{"formula": "Co-decorated Σ7 (213̄0)[0001] STGB of HCP Ru", "case": "replacing Ru, 1.64 solute atoms per nm²", "xc": "LDA + Landauer transport", "remark": "the same calculation in r2SCAN missed its lab check on pure metals' clean boundaries; what a magnetic solute adds depends strongly on the functional; the functionals differ on the solute's moment; may not be converged", "RA_doped − RA_clean [fΩ m²]": -0.007, "RA product [fΩ m²]": 0.566, "average electron reflection coefficient [%]": 45.4, "Landauer G/A [×10¹⁵ S/m²]": 0.8009}
{"formula": "fluorine-passivated wurtzite ZnO(101̄0) with 11.9 fluorine atoms per nm²", "case": "reaction Zn* + 2 F* → Zn vacancy + ZnF2(g) at a top Zn atom (originally bonded to 4 F and 1 O), 1.34 nm^2 surface supercell", "xc": "rev-vdW-DF2//r2SCAN+rVV10", "remark": "not checked against measurements; the surface is metastable, as it has a lower form", "energy cost of releasing the etch product from the surface into the gas phase [eV]": 2.21}
{"formula": "a Si dangling bond (backed by three Si) with added H near the interface of HfO2/SiO2 on Si(001) (model 2)", "case": "0.8 Å into the Si from interface 1, the upper (001) face of Si against SiO2", "xc": "HISS", "remark": "one site in one model; shallow levels aren't counted; a lower structure may be missing", "stable charge state throughout the Si band gap [e]": 0.00}
{"formula": "the gas-phase reaction InH2(OEt) → InH(OEt) + H", "xc": "a collision-limit estimate on ωB97M(2)//PBE0-D3(BJ)", "remark": "not checked against measurements", "maximum possible log10 k∞ at 200 °C, k∞ in s⁻¹": -15.7, "maximum possible log10 k∞ at 300 °C, k∞ in s⁻¹": -10.1, "maximum possible log10 k∞ at 400 °C, k∞ in s⁻¹": -6.1}
{"formula": "bare Ir(111)", "case": "C atom (bonded to 3 H and Ga; C-Ga 2.00 Å) of intact adsorbed GaMe3, coverage 0.98 per nm²", "xc": "r2SCAN+rVV10", "remark": "at best metastable, as a reacted form is lower", "minimum C–H bond length [Å]": 1.09, "longest C-H bond distance [Å]": 1.13, "Δz above the uppermost heavy atom of the adsorbate-free surface [Å]": 2.7}
{"formula": "amorphous InGaZnO_x (In/Ga/Zn molar ratio 3/1/1)", "case": "O atom (of a hydroxyl; neighbours In at 2.12 Å (which has 5 O), In at 2.31 Å (6 O); H at 0.979 Å; 0.98 Å from the defect) at interstitial H (charge +1; as a hydroxyl; nearest metals In at 2.5 Å, Ga at 2.6 Å, In at 2.7 Å, In at 2.7 Å and In at 2.8 Å), spectrum broadened by 1 eV, photon energies calibrated using the experimental ZnO peak", "xc": "LAK with a full core hole on r2SCAN geometries", "remark": "not checked against measurements; a learned potential made the glass", "peak absorption cross section at the oxygen K edge (1st peak out of 3) [Mb]": 0.98, "oxygen K-edge photoabsorption cross section at peak 2 of 3 [Mb]": 1.03, "maximum cross-section of the 3rd of 3 peaks in the O K-edge absorption spectrum [Mb]": 0.40}
{"formula": "fluorine transfer from adsorbed Al(CH₃CH(CH₂)CH₃)F to the Al/Ni-terminated NiAl(110) surface leaving adsorbed Al(CH₃CH(CH₂)CH₃)", "xc": "RPBE//rev-vdW-DF2", "remark": "this method puts whole depositions too far uphill", "reaction energy with each species adsorbed separately [eV]": 0.64}
{"formula": "Zn adatom on porous free-standing graphene lacking one six-atom ring, the 6 dangling-bond edge atoms each capped by one H", "xc": "rev-vdW-DF2 on r2SCAN+rVV10 geometries", "remark": "not checked against measurements", "permeation barrier across the sheet, referenced to the landing site [eV]": 1.99}
{"formula": "hydroxylated m-HfO₂(1̄11) (2.3 nm⁻² terminal OH, 2.3 nm⁻² bridging OH) with 3.1 nm⁻² adsorbed HF", "case": "removal of one surface atom as HfF4(g), 1.31 nm^2 surface supercell", "xc": "rev-vdW-DF2//r2SCAN+rVV10", "remark": "not checked against measurements; an upper bound", "minimum removal energy over the sites sampled, any ligands coming from the surface [eV]": 6.85}
{"formula": "Mo(CH3C(CH2)(CH3)N) adsorbed on Si-terminated hexagonal MoSi2(10-11)", "xc": "rev-vdW-DF2", "remark": "this method missed its lab check", "formation energy taking Mo(s), CH₄(g), NH₃(g) and H₂(g) as the reference states [eV]": 2.67}
{"formula": "half-monolayer (2×1) phase of O in triply coordinated sites on Mo(110)", "case": "C atom (bonded to 3 H and Al, and to Mo of the surface) of intact adsorbed AlMe3, areal coverage of 0.89 per square nanometer", "xc": "r2SCAN on r2SCAN+rVV10 geometries", "remark": "at best metastable, as a reacted form is lower", "initial-state Bader charge of C (no core hole) [e]": -0.73, "final-state Bader charge of C, including the core-hole charge [e]": -1.38, "Bader electrons gained by the adsorbate upon core-hole creation (overestimates the charge transfer)": 0.46}
{"formula": "wurtzite Al0.67Sc0.33N with Gd on 4.17% of the cation sites", "case": "stress-free, one quasi-random Al30Sc16Gd2N48 cell, single domain", "xc": "HSE06", "remark": "not checked against measurements", "piezoelectric stress coefficient e33 [C m⁻²]": 2.59, "piezoelectric stress coefficient e31 [C m⁻²]": -0.73, "piezoelectric stress coefficient e15 [C m⁻²]": -0.24, "e31,eff of a substrate-clamped thin film [C m⁻²]": -2.45}
{"formula": "substitutional N at the O site in low-density amorphous InGaZnO₄ (ρ = 5.24 g/cm³)", "case": "O site originally coordinated by two Ga at 1.82 and 1.89 Å and one Zn at 2.03 Å", "xc": "HSE06 (relaxed in HSE06)", "remark": "a learned potential made the glass; not checked against measurements, and a related check on crystals missed; one site in one model", "trap depth E_c − E_t (1+/0) [eV]": 1.53, "trap depth E_c − E_t (0/1-) [eV]": 0.88, "trap level E_t − E_v (1+/1-) [eV]": 1.19, "trap level E_t − E_v (1+/0) [eV]": 0.86, "trap level E_t − E_v (0/1-) [eV]": 1.51}
{"formula": "hydroxylated monoclinic ZrO2(-111), with 4.5 bridging OH per nm², carrying the product of O-H* + Ru(tmm)(CO)3 → O-Ru(CO)3(tmm·H)*", "case": "reaction Ru(CO)3(tmm·H)* + H2 → Ru(CO)2(tmm·H)(H2)* + CO, simulation cell cross-section 1.33 nm²", "xc": "rev-vdW-DF2//r2SCAN+rVV10", "remark": "not checked against measurements", "reaction energy to the adsorbed products, relative to the separated reactants [eV]": 0.68, "overall reaction energy, separated reactants to separated products [eV]": 1.07, "energy of desorption of the volatile product [eV]": 0.39}
{"formula": "gas-phase reaction SiH4 + H2O → SiH3(OH) + H2", "xc": "transition-state theory on PBE0-D3(BJ)", "remark": "not checked against measurements; the barrier from the reactants' complex may be much higher", "log10 of the effective first-order rate constant in s⁻¹ for 100 Pa of coreactant at 200 °C": -12.1, "log10 of the effective first-order rate constant in s⁻¹ for 100 Pa of coreactant at 300 °C": -9.3, "log10 of the effective first-order rate constant in s⁻¹ for 100 Pa of coreactant at 400 °C": -7.3}
{"formula": "electron-induced fragmentation of gas-phase TiH into H⁺, a neutral titanium atom and 2 outgoing electrons", "xc": "CCSD(T)//ωB97X-D3(BJ)", "remark": "not checked against measurements; a ground state's spin is unsure", "E_th (thermochemical, 0 K) [eV]": 15.71}
{"formula": "P42/nmc tetragonal HfO₂ containing 3.12% aluminum and 3.12% niobium on the metal sites", "case": "stress-free, Hf₃₀AlNbO₆₄ SQS supercell, one configuration", "xc": "r2SCAN", "remark": "the same calculation in r2SCAN+rVV10 missed its lab check; the tetragonal cell has distorted in this method", "relative energy with respect to the ferroelectric Pca2_1 phase [meV per formula unit]": 48.6}
{"formula": "reaction SiCH3* → CH3* + Si* on Ru/Si-terminated CsCl-type RuSi(110)", "xc": "harmonic transition-state theory on r2SCAN+rVV10//rev-vdW-DF2", "remark": "the same calculation in rev-vdW-DF2 missed its lab check on barriers", "log10 of the forward rate constant in s⁻¹ at 200 °C": -5.4, "log10 of the forward rate constant in s⁻¹ at 300 °C": -2.4, "log10 of the forward rate constant in s⁻¹ at 400 °C": -0.2, "lg(k_rev/s⁻¹) at 300 °C, site-normalised, unit coverages": 7.9}
{"formula": "Sn-doped Ge (Fd-3m, 6.8×10²⁰ cm⁻³, 1.56 at.% substitutional Sn)", "case": "periodic neutral impurities, r2SCAN lattice of the undoped host, spin-orbit coupling neglected, conduction band minimum taken at the L point", "xc": "TASK on r2SCAN geometries", "remark": "not checked against measurements; other states lie between the host-like edges", "computed energy gap between the highest occupied and lowest unoccupied bands of the doped cell on the k-point mesh [eV]": 0.678}
{"formula": "amorphous Al₂O₃ with 7.2 OH/nm²", "case": "reaction O-H* + SiH2Cl2 → O-SiH2Cl* + HCl, simulation cell cross-section 1.11 nm²", "xc": "ωB97M-V//r2SCAN+rVV10", "remark": "r2SCAN+rVV10 missed its lab check on barriers; includes a surface proton's move; one patch of a glass that a learned potential made; other bonds change too; the saddle covers only part of the step; the slab has a lower form", "ΔE‡ (from the adsorbed state) [eV]": 0.18}
{"formula": "unsaturated As bond with As, Ga and In back-bonds, one each, near the interface of Al₂O₃ on As-terminated In₀.₅Ga₀.₅As(001)", "case": "1.4 Å into the In0.5Ga0.5As from interface 2, the lower As-terminated (001) face of In0.5Ga0.5As against Al2O3, total charge +1, reaction: As-H + H on an anion → bare As + H2", "xc": "HISS", "remark": "one path at one site in one model; the bonds that change differ from those named; more than one step, with one saddle converged; not checked against measurements", "saddle-point energy referenced to the lone neutral dangling bond, a free H₂ molecule and a hole at the In₀.₅Ga₀.₅As VBM [eV]": 0.87}
{"formula": "Ga-doped Ge (Fd-3m, 8.1×10²⁰ cm⁻³, 1.85 at.% substitutional Ga)", "case": "periodic array of neutral dopants, at the undoped r2SCAN lattice, conduction band edge taken at L", "xc": "r2SCAN", "remark": "the same calculation in HSE06 missed its lab check", "Δm*_opt/m*_opt due to SOC (undoped host, rigid bands, same p) [%]": 13}
{"formula": "monoclinic ZrO₂, space group P21/c, with Ce substituted on 12.5% of the cation sublattice", "case": "Zr₂₈Ce₄O₆₄ SQS supercell, one configuration, matched to the polar phase's (001) plane at -2% biaxial strain, own lowest-energy orientation", "xc": "r2SCAN+rVV10", "remark": "not checked against measurements; the monoclinic phase is strongly distorted", "smallest pseudocubic lattice constant [Å]": 5.010, "intermediate edge length of the pseudocubic cell [Å]": 5.200, "longest pseudocubic lattice parameter [Å]": 5.455}
{"formula": "BCl adsorbate on W(110)", "xc": "optB88-vdW//rev-vdW-DF2", "remark": "the same calculation in rev-vdW-DF2 missed its lab check", "formation energy relative to BH₃(g), HCl(g) and H₂(g) [eV]": -2.52}